Computed values

Cl3 Li6 N1 in P3̄m1, neutral Cl-on-N antisite, 40-atom cell
functional: DFT-PBEsol
average displacement of first-nearest-neighbor atoms away from the defect site: 0.288 angstrom
maximum host-atom displacement Δr_max: 0.410 angstrom

NaBa3IrO6 in R-3c, neutral Na vacancy, 44-atom cell
functional: DFT-r2SCAN
average displacement of first-nearest-neighbor atoms away from the defect site: 0.072 angstrom
maximum host-atom displacement Δr_max: 0.090 angstrom

Ag1 Y5 Zn2 in Fmmm, neutral missing Y atom (15-fold site), 32-atom cell
functional: DFT-r2SCAN
average displacement of first-nearest-neighbor atoms away from the defect site: -0.029 angstrom
maximum host-atom displacement Δr_max: 0.468 angstrom

La5Ag2In in I4/mcm, neutral Ag-on-La antisite (14-fold site), 32-atom cell
functional: DFT-r2SCAN
average displacement of first-nearest-neighbor atoms away from the defect site: -0.103 angstrom
maximum host-atom displacement Δr_max: 0.256 angstrom

Fe3 Pt3 V2 in Pmmm, neutral Pt-on-vanadium antisite, 32-atom cell
functional: DFT-r2SCAN
remark: doubtful
average displacement of first-nearest-neighbor atoms away from the defect site: 0.027 angstrom
maximum host-atom displacement Δr_max: 0.057 angstrom

Ba2 O6 Sn1 Ti1 in Fm3̄m, neutral missing Ba atom, 30-atom cell
functional: DFT-PBEsol
average displacement of first-nearest-neighbor atoms away from the defect site: 0.046 angstrom
maximum host-atom displacement Δr_max: 0.089 angstrom

Hg2 Se1 Te3 Zn2 in Pm, neutral missing Hg atom (site 4 of 4), 32-atom cell
functional: DFT-r2SCAN
average displacement of first-nearest-neighbor atoms away from the defect site: -0.250 angstrom
maximum host-atom displacement Δr_max: 0.381 angstrom

Au2 Pt1 Zn1 in I4̄m2, neutral Pt-on-Au antisite (site 2 of 2), 32-atom cell
functional: DFT-r2SCAN
average displacement of first-nearest-neighbor atoms away from the defect site: -0.031 angstrom
maximum host-atom displacement Δr_max: 0.068 angstrom

Ba2Mg3Al in R-3m, neutral Al vacancy, 24-atom cell
functional: DFT-r2SCAN
average displacement of first-nearest-neighbor atoms away from the defect site: 0.203 angstrom
maximum host-atom displacement Δr_max: 0.211 angstrom

Au1 Ba1 La1 Te3 in Cmcm, neutral La-on-Au antisite, 36-atom cell
functional: DFT-r2SCAN
average displacement of first-nearest-neighbor atoms away from the defect site: 0.248 angstrom
maximum host-atom displacement Δr_max: 0.327 angstrom

La2 Mg1 O6 V1 in R3̄, neutral missing O atom, 30-atom cell
functional: DFT-r2SCAN
average displacement of first-nearest-neighbor atoms away from the defect site: 0.096 angstrom
maximum host-atom displacement Δr_max: 0.592 angstrom

Au1 Bi2 Ni1 in P3̄m1, neutral Au-on-Ni antisite, 36-atom cell
functional: DFT-r2SCAN
average displacement of first-nearest-neighbor atoms away from the defect site: 0.124 angstrom
maximum host-atom displacement Δr_max: 0.141 angstrom

B1 Pt2 Rh4 Sc2 in I4/mmm, neutral Rh-on-Pt antisite, 36-atom cell
functional: DFT-r2SCAN
average displacement of first-nearest-neighbor atoms away from the defect site: -0.035 angstrom
maximum host-atom displacement Δr_max: 0.035 angstrom

Cu4 Ga3 La2 Sn1 in P4̄m2, neutral Cu-on-Ga antisite (5-fold site), 30-atom cell
functional: DFT-r2SCAN
average displacement of first-nearest-neighbor atoms away from the defect site: 0.061 angstrom
maximum host-atom displacement Δr_max: 0.135 angstrom

Au1 Si1 Y1 in P6₃mc, neutral missing Au atom, 24-atom cell
functional: DFT-r2SCAN
average displacement of first-nearest-neighbor atoms away from the defect site: -0.097 angstrom
maximum host-atom displacement Δr_max: 0.109 angstrom

Al3 As3 In1 P1 in P3m1, neutral missing As atom (site 2 of 3), 32-atom cell
functional: DFT-r2SCAN
average displacement of first-nearest-neighbor atoms away from the defect site: -0.160 angstrom
maximum host-atom displacement Δr_max: 0.402 angstrom